{"compound": "Pd substituting for Ti in amorphous TiSi", "system": "sample mean, one value per site", "method": "PBEsol on r2SCAN geometries", "remark": "not checked against measurements; a learned potential made the glass; some hops differ from the host atom's; other atoms move most in some hops; sites were chosen for an easy hop of the host's atom", "ΔQ relative to Ti self-diffusion (ΔEm − Eb, vacancy mechanism, Eb > 0 for attraction) [eV]": -0.50}
{"compound": "Sb on Ti's site in amorphous Ru50Ti50", "system": "mean over sites", "method": "RPBE on r2SCAN geometries", "remark": "the same calculation in r2SCAN missed its lab check; a learned potential made the glass; only 1 site gave a value; sites were chosen for an easy hop of the host's atom", "ΔQ relative to Ti self-diffusion (ΔEm − Eb, vacancy mechanism, Eb > 0 for attraction) [eV]": -0.60}